Calculated properties

When a C atom (bonded to 3 H and C; 3.8 Å above the adsorbate-free surface's top heavy atom; one of 2 alike) of intact adsorbed SiH3(NiPr2) on bare monoclinic HfO2(-111) (coverage 0.76 per nm²) is calculated with HSE06 ΔSCF on r2SCAN+rVV10 geometries (remark: its lab check passed, but had no case like this; at best metastable, as a reacted form is lower), the core-level C 1s binding energy (from the vacuum level of the adsorbate-free surface, calibrated to one measured line) is 289.72 eV.

We ran HSE06 on Br on O's site in YAG (Y3Al5O12) (Ia-3d) (with the pure elements as reservoirs) (remark: an unsure finite-size correction; a lower state may be missing; not checked against measurements) and found that its formation energy with Fermi level at valence band top (charge +5) is 0.22 eV.

When a surface Al atom (bonded to F and 3 N; 1.8 Å below the adsorbate-free surface's top heavy atom; Al-F 1.66 Å, Al-N 1.87 to 1.90 Å; one of 2 alike) beside intact adsorbed AlCl3 on AlN(0001), with three F for every four top Al atoms (coverage 1.00 per nm²) is calculated with PBEsol ΔSCF on r2SCAN+rVV10 geometries (remark: its lab check passed, but had no case like this; the slab has an unscreened polarization field; partly dissociated, with a bond stretched by over 18%; the slab's own field lowers the top's lines by roughly 0.55 eV against the substrate's; at best metastable, as a reacted form is lower; a bond of the surface opens), the core-level Al 2p3/2 binding-energy shift (relative to the substrate's own line) is -0.48 eV.

When Au_Mo in a-Mo₂C (mean of the per-site values) is calculated with r²SCAN (remark: not checked against measurements; a learned potential made the glass; some hops end in hardly any well; sites were chosen for an easy hop of the host's atom), the barrier to hop into a neighbouring Mo vacancy is 0.26 eV.

When a surface Zn atom (bonded to 3 O, and to C of the adsorbate; 0.3 Å above the adsorbate-free surface's top heavy atom) beside the adsorbed product of the step InMe3 → InMe2* + Me* on bare wurtzite ZnO(10-10) (coverage 0.75 per nm²) is calculated with r2SCAN ΔSCF on r2SCAN+rVV10 geometries (remark: its lab check passed, but had no case like this; its calibration, in a metal, may not carry over; the product may have lower forms), the core-level Zn 2p3/2 binding energy (from the vacuum level of the adsorbate-free surface, calibrated to one measured line) is 1025.83 eV.

We ran PBE0-D3(BJ)//ωB97X-D3(BJ) on the gas-phase protolysis NiCp2 + PH3 → Ni(PH2)Cp + CpH (remark: the same calculation in ωB97M-V missed its lab check on activation energies; the saddle lies below the separated products) and found that its activation enthalpy at 298 K (from separated reactants, triplet path) is 104.2 kJ/mol.

We ran r2SCAN+rVV10 on a gain peak (mostly the Si-H stretch of SiH bonded to three Si; the higher in wavenumber of 2 such) in the infrared difference spectrum (after less before, reacting groups only, field normal to the surface, 20 cm-1 line width) of the step Si-H* + Hf(NEt2)4 → Si-Hf(NEt2)3* + HNEt2 on H-saturated Si(100)-2×1 (two H per dimer, one on each Si) (1.2 nm² surface cell) (remark: not checked against measurements; the product may have lower forms) and found that its infrared intensity gained (per cell, as that of one line of the same height) is 11 km/mol.

When the aqueous cleavage of the Si-O bond of Si(CH3)2(OH)-OSiH3 (a cluster model of a low-k organosilicate) by H2PO4⁻ (3 further explicit waters, etchant at 1 mol/L, associative path) is calculated with ωB97M-V/SMD//B3LYP-D4 (remark: this method missed its lab check; in ωB97M-V/SMD it lies below a neighboring minimum, so is no barrier from that side), the Gibbs energy of the first transition state relative to the separated reactants (Si-O forms and H transfer, 25 °C) is 88.2 kJ/mol.